crystal, space group, case, method, remark, result
cubic SiC, "F-43m, No. 216", "carbon vacancy in the core of the 30° C-core Shockley partial, Burgers vector 1/6⟨112⟩, line along ⟨110⟩, glide plane (111), core structure: glide set, with its core atoms paired along the line, one defect per 12.3 Å of line", r²SCAN, this method missed its lab check in Si, "defect–dislocation binding energy at midgap EF, q = +1 at the core and q = +2 in the bulk, positive for attraction 2.72 eV; segregation energy to the dislocation for charge state +1, sign chosen so that positive means attraction 3.16 eV; segregation energy to the dislocation for charge state 0, sign chosen so that positive means attraction 3.78 eV"
a-In-Ga-O (cation ratio In:Ga = 1:5), -, "O atom (bonded to 3 Ga; 2.43 Å from the defect) (the higher in coupling of 2 such) at an O vacancy (charge +2; the missing O was bonded to 1 In and 2 Ga; nearest metals Ga at 2.2 Å, Ga at 2.4 Å, Ga at 2.8 Å, Ga at 2.8 Å and In at 2.9 Å)", HSE06 on r²SCAN geometries, such values missed their lab check; a learned potential made the glass, ¹⁷O quadrupole coupling constant (C_Q) 6.18 MHz
nitrogen adatom on rhodium (110), -, -, transition-state theory on r²SCAN+rVV10 with PBEsol's prefactor, this method missed its lab check on barriers; the slab's magnetism may be an artefact, adatom hop rate per path along the easy diffusion direction at 25 °C 14000 s⁻¹; adatom hop rate per path along the easy diffusion direction at 100 °C 870000 s⁻¹; adatom hop rate per path along the easy diffusion direction at 250 °C 9.9e+07 s⁻¹; adatom hop rate per path along the easy diffusion direction at 400 °C 1.4e+09 s⁻¹
α-cristobalite SiO2(101) with single silanols (one OH per surface Si) at 4.9 per nm², -, "reaction O-SnCl* + Sb(SiMe3)3 → O-Sn(Sb(SiMe3)2)* + SiMe3Cl (ligand swap with a co-reactant; following O-H* + SnCl2 → O-SnCl* + HCl; the grafted Sn is bonded to one O and one OH of the surface), 1.63 nm² cell", r²SCAN+rVV10, -, d(Sn–Sb) at the TS (bond formed) 2.93 Å; d(Si–Cl) at the TS (bond formed) 2.56 Å; transition-state interatomic distance of the Sb–Si bond broken in the reaction 2.96 Å; transition-state interatomic distance of the Sn–Cl bond broken in the reaction 2.74 Å; lower bound on the imaginary vibrational wavenumber of the transition state 124 cm^-1
amorphous In-Ga-Zn oxide (In:Ga:Zn = 2:1:3), -, "O atom (bonded to 1 In, 1 Ga and 2 Zn; 2.88 Å from the defect) at an O vacancy (charge 0; the missing O was bonded to 1 In, 1 Ga and 1 Zn; nearest metals Ga at 1.7 Å, Zn at 1.7 Å, In at 2.2 Å, In at 3.0 Å and Zn at 3.3 Å)", r²SCAN, such values missed their lab check; a learned potential made the glass, ¹⁷O quadrupole coupling constant (C_Q) -1.40 MHz; EFG tensor asymmetry 0.82
Si-I, -, "Al interstitial, charge +2, 1 unpaired electron, no free-carrier scattering", PBEsol (partly with r²SCAN force constants) + T-matrix and Boltzmann transport, the same calculation in r2SCAN missed its lab check on dopants that give free carriers; leaves out scattering by the defect's spin or reorientation, defect concentration for a 10% reduction in lattice thermal conductivity at 300 K 1.8e+19 cm⁻³; defect concentration for a 50% reduction in lattice thermal conductivity at 300 K 3.7e+20 cm⁻³
gas-phase protolysis TiCpCl3 + HCl → TiCl4 + CpH, -, -, PW6B95-D3(BJ)//ωB97X-D3(BJ), the same calculation in ωB97M-V missed its lab check on transition metals' reaction enthalpies, enthalpy change from reactants to products at 298 K 38.4 kJ/mol
Mn-substituted Cu(100) (one host atom replaced in the top layer), -, -, r²SCAN+rVV10 on rescaled rev-vdW-DF2 geometries, the same calculation in rev-vdW-DF2 missed its lab check on pure metals, "substitution energy relative to an isolated Mn atom and bulk Cu -3.51 eV; E_seg (vs. equivalent site 5.4 Å deep, negative when this site is preferred) -0.15 eV"
heavily doped InGaZnO4 (R3m) in which 1.4×10²¹ selenium atoms per cm³ replace 11.1% of the gallium atoms, -, "crystal with Ga and Zn in separate layers, periodic array of neutral dopants, at the undoped r2SCAN lattice, site symmetry m, no spin-orbit coupling", TASK on r²SCAN geometries, "not checked against measurements; another form is close in energy, and other methods may prefer it", "calculated ⟨EIB⟩ − EV of the lowest minority-spin gap impurity band 0.16 eV; calculated bottom of the lowest minority-spin impurity band in the gap, above the valence band edge 0.03 eV; calculated upper edge of the lowest impurity band for minority spin in the forbidden gap relative to the valence-band top 0.20 eV; fractional occupancy of the lowest in-gap impurity band in the minority spin channel 100 %; Se character of the lowest minority spin in-gap impurity band 15 %; projection of the lowest minority-spin in-gap impurity band onto the atoms adjacent to Se 54 %"
cubic Mo, "Im-3m, No. 229", "self-supporting film (orientation (111), thickness 1.18 nm), 13 atomic layers, with 5.8 F atoms/nm² adsorbed in an ordered layer on the top face, 300 K, current along [10-1]", RPBE on rescaled r²SCAN geometries, not checked against measurements, G_ball/W 6.35 G₀/nm; specific ballistic conductance Gb/A 0.413 ×10¹⁵ S/m²; ballistic conductance per unit area relative to bulk 0.354; σ/σ_bulk (same constant τ) 0.105; ballistic conductance normalised by that of the bare film for the same transport direction 0.818
Ti incorporated on the Si sublattice where Si-terminated CoSi2(111) meets Ru(0001) in a coincidence lattice, -, "one solute atom per 0.86 nm², matched at 7:13 surface cells, rotated by 5.2°, Ru strained by 2% and 2%", r²SCAN, "not checked against measurements; an idealized interface, with no sites tried inside the Ru", "lowest segregation energy, referenced to a substitutional site in bulk CoSi2 (negative values favour segregation) -0.52 eV"
reaction Ti(CH3)Cl3* → TiCl3* + CH3* on Al-terminated γ-TiAl(110) precovered with 17.5 Al per nm², -, 1.37 nm² cell, harmonic transition-state theory on r²SCAN+rVV10//rev-vdW-DF2, "the same calculation in rev-vdW-DF2 missed its lab check on clean surfaces' barriers; the path may rise further; only an estimate, as no saddle converged; the slab's lower magnetic state isn't used; may be too fast, as any rise to the separated fragments isn't counted", log10 of the rate constant of the forward reaction in s⁻¹ at 200 °C 11.8; log10 of the rate constant of the forward reaction in s⁻¹ at 300 °C 11.9; log10 of the rate constant of the forward reaction in s⁻¹ at 400 °C 12.0; log₁₀ of the surface reaction probability per collision from the gas phase at 300 °C -0.9
wurtzite GaN, P63mc, "Co on Ga's site, charge +1, spin 5/2, about C3v symmetry, nucleus: Co with 4 N at 1.90 to 1.91 Å, part of the defect and with the most spin", PBEsol on HSE06 geometries, -, N↑ − N↓ in the atom's Voronoi cell 2.890 electrons
beta-Ga2O3, -, "Ga-site vacancy, on the Ga site with 4 O neighbours at a mean 1.84 Å, net spin 1 μB at charge 0 and 2 μB at charge -1, in a metastable form at charge 0", r²SCAN, "one charge is never the lowest (negative U); may be a broken-symmetry spin state; the carrier's state changes on the way, so the curve is extrapolated; from an extrapolated curve; such barriers missed their lab check, and real ones can be far lower", "classical e⁻ capture barrier (CCD curve crossing, q_initial = 0) 0.80 eV"
zinc blende GaAs, "F-43m, No. 216", "defect pair of Mg incorporated on the Ga sublattice and O incorporated on the As sublattice, in its lowest form at each charge", HSE, -, "charge-state transition level (1−/2−) referenced to the VBM 1.25 eV; shift per unit pressure of the (-1/-2) defect level measured from the valence band edge, ET − EV -9 meV/GPa; pressure dependence of the (-1/-2) level depth below EC, d(EC − ET)/dP 127 meV/GPa"
bilayer of H-MoSTe (S-Mo-Te from the bottom) on H-MoSTe (Te-Mo-S from the bottom) with its upper layer shifted 5/6 of the cell's long diagonal from AbA AcA stacking, -, "sites lettered from the bottom, anions in capitals, AbA BaB is at 1/3", r²SCAN+rVV10, not checked against measurements, stacking energy relative to AbA BaB 46.36 meV per unit cell; van der Waals gap (distance between facing atomic planes) 3.369 Å